Simulation summary

At the r2SCAN+rVV10 shifted to the HSE06 gap level, CsTlPu2Cl8 [P2/m, monoclinic] shows a long-wavelength refractive index of 1.69, an electronic contribution to the dielectric constant of 2.87, a RI at 589 nm of 1.72, a Δn (long-wavelength limit) of 0.097, a 589 nm birefringence of 0.105 and an Abbe's number of 44.

According to r2SCAN+rVV10, K2TcBr6 [Fm-3m, cubic] has a (Vxx − Vyy)/Vzz at the Br site of 0.01, a Br NQCC (absolute value) of 227 MHz and a highest-frequency Br NQR line of 114 MHz.

According to r2SCAN+rVV10, Ta3WSe8 [Cm, monoclinic] has a bulk resistivity times mean free path along the axis where the product is largest of 187 ×10⁻¹⁶ Ω m² and a degree of spin polarization of the current of 62 %.

According to r2SCAN, Sr2AgZn6Al [C2/m] has an interband contribution to ε2 at 0.5 eV of 102, an interband contribution to ε2 at 0.75 eV of 65, an interband contribution to ε2 at 1 eV of 42, an interband contribution to ε2 at 1.25 eV of 31, an interband contribution to ε2 at 1.5 eV of 24 and an interband contribution to ε2 at 2 eV of 17.

According to r2SCAN, Tl2HfTe3O12 [R-3m, rhombohedral] has an average net Bader charge per Tl atom of 0.88 e, an average net Bader charge per Hf atom of 2.77 e, an average net Bader charge per Te atom of 3.53 e and an average net Bader charge per O atom of -1.26 e.

At the r2SCAN level, Eu2YbCoC4 [C2/m] shows a mean atoms-in-molecules (AIM) basin volume for Eu of 19.1 Å³, a mean atoms-in-molecules (AIM) basin volume for Yb of 15.7 Å³, a mean atoms-in-molecules (AIM) basin volume for Co of 17.0 Å³ and a mean atoms-in-molecules (AIM) basin volume for C of 13.8 Å³.

At the r2SCAN level, MnAuAl2 [P4/mmm, tetragonal] shows a hyperbolic bandwidth of 0.00 eV and an average interband dielectric loss factor ε″ over the 800–2500 nm band of 19.

According to r2SCAN+rVV10, AsOF3 [P1, triclinic] has an elastic constant C24 of 0.4 GPa, an elastic constant C25 of -1.0 GPa, an elastic constant C26 of -0.9 GPa, an elastic constant C34 of -1.2 GPa, an elastic constant C35 of -2.2 GPa and an elastic constant C36 of -1.4 GPa.

At the r2SCAN level, tetragonal TiIr shows a modulus of elasticity in shear of 90.4 GPa, a tensile modulus of 242 GPa, a Poisson coefficient of 0.34, a density ρ of 13.4 g/cm³, a hydrostatic bulk modulus of 246 GPa and an elastic anisotropy (universal index) of 0.28.

At the r2SCAN level, Zr6AuAl [P4/mmm, tetragonal] shows a volume of 21 Å³ per atom.

At the r2SCAN+U level, Li4Co3Fe(PO4)4 [Pm, monoclinic] shows a theoretical energy gap of 2.5 eV.

According to r2SCAN, Sr3GaIrO7 [Cm, monoclinic] has a mean atoms-in-molecules (AIM) basin volume for Sr of 16.2 Å³, a mean atoms-in-molecules (AIM) basin volume for Ga of 7.1 Å³, a mean atoms-in-molecules (AIM) basin volume for Ir of 11.0 Å³ and a mean atoms-in-molecules (AIM) basin volume for O of 13.1 Å³.